Computed values

r²SCAN+SOC run on Cu5YLa4 in P4/mmm, #123 (remark: doubtful: it includes the strain energy of another functional's geometry) finished: formation energy per atom = -0.14 eV per atom
BLYP run on Ga2Al2La3 in Immm, #71 finished: formation energy per atom = -0.56 eV per atom
HSE06 run on Nb3TaCo4Si4 in Pmm2 (remark: doubtful) finished: formation energy per atom = -0.38 eV per atom
PBEsol run on SnAuAs, (11-20) surface slab, thickness: approx. 8 Å, indexing: ordered cell, substitution: Ag for outermost Au finished: ⟨dNN⟩ = 2.656 angstrom, geometric thickness (center to center of the outermost atoms) = 5.745 angstrom, substituent–host NN distance in the slab = 2.630 angstrom
r2SCAN run on InTi, (001) surface slab, ~10 Å slab cut parallel to {10-10} of the hexagonal parent structure, with Cd occupying the outermost In sites finished: N(E) within ~0.2 eV of EF = 0.550 states/eV per atom, spin polarization near the Fermi level = 3.25 %, highest spin moment of any atom = 1.473 μ_B
optPBE-vdW run on Co2Pt2Ni7 in C2/m finished: N(E) within ~0.4 eV of EF = 1.375 states/eV per atom, spin polarization near the Fermi level = -52.31 %, highest spin moment of any atom = 1.736 μ_B
HSE06 run on InN, Nb substituting for In, 1 in every 18 substituted (remark: doubtful: it includes the strain energy of another functional's geometry) finished: substitution energy E_sub = -1.20 eV
r2SCAN run on (100) VBiO4 surface in C2, #5, 12.6 Å thick film finished: IP = 8.01 eV
PBEsol run on ordered Ta0.5Nb0.5FeCoGa in P-4m2, #115 finished: volumetric mass density = 10.61 g/cm3, ⟨dNN⟩ = 2.536 angstrom, mean separation ⟨d⟩ between niobium and its 8 closest neighbors = 2.539 angstrom, mean separation ⟨d⟩ between tantalum and its 8 closest neighbors = 2.537 angstrom
r²SCAN+D3(BJ)-ATM run on InAl3As4 in I212121, neutral Li interstitial, 32-atom cell, from the pure elements finished: E_f = 0.46 eV
PBEsol+SOC run on ordered BaZr0.5Ti0.5O3 in P4mm, #99, Sb substituting for Ti, 1 in every 4 substituted (remark: doubtful: the moment doesn't fit the electron count, so bands are partly filled on this k-mesh) finished: net magnetic moment of the simulation cell (spin only) = 0.734 μ_B, highest spin moment of any atom = 0.405 μ_B, magnitude of the largest atomic orbital magnetic moment = 0.014 μ_B
MS-PBEl run on Al2Ag3Au3 in P-62m, #189 (remark: doubtful: it includes the strain energy of another functional's geometry) finished: formation energy per atom = -0.30 eV per atom
PBEsol run on (010) GaAuAg2F6 surface in C2/m, #12, 12.8 Å thick film finished: computed minimum direct energy gap = 1.421 eV
PBEsol+D3 run on (010) Cu2MgSiSSe3 surface in Cm, #8, 11.9 Å thick film finished: electron affinity χ = 3.84 eV
PBEsol run on (100) SnNi5 surface in Cmmm, #65, 3.7 Å thick film (remark: doubtful) finished: net magnetic moment μ = 0.36 Bohr magnetons per atom
r²SCAN+D3(BJ)-ATM run on TiBaO3 in C2221, #20, Br substituting for O (site 5 of 5), 1 in every 18 substituted finished: substitution energy E_sub = 4.39 eV